Calculated properties

H₃O⁺-assisted Si–O bond scission by HF in the tin silicate cluster Si(OH)₃-OSn(OH)₃ in water (3 further explicit waters, etchant at 1 mol/L, its parts already together, associative path) was studied in ωB97M-V/SMD//B3LYP-D4 (remark: this method missed its lab check; the change with temperature is unreliable; the metal has fewer neighbors than in many solids, so may react far more easily than its film; the metal may hold too few waters; forms with a further bridge, which can be much lower, were left out), where its ΔG‡ at 80 °C (maximum rise in G from the reactants or any prior minimum) equals 45.7 kJ/mol and its base-10 logarithm of the per-bond Eyring rate in s⁻¹ at 80 °C and a pre-associated etchant concentration of 1 mol L⁻¹ equals 6.1. Within ωB97M-V/SMD//B3LYP-D4, NH₃-promoted aqueous Si–F hydrolysis in Si(SiH₃)₃–F (a model cluster for Si after halogen etching) (3 further explicit waters, etchant at 1 mol/L, associative path) (remark: this method missed its lab check; the change with temperature is unreliable) is found to have a ΔG‡ at 80 °C (maximum rise in G from the reactants or any prior minimum) of 44.6 kJ/mol and a base-10 logarithm of the per-bond Eyring rate in s⁻¹ at 80 °C and an etchant concentration of 1 mol L⁻¹ of 6.3.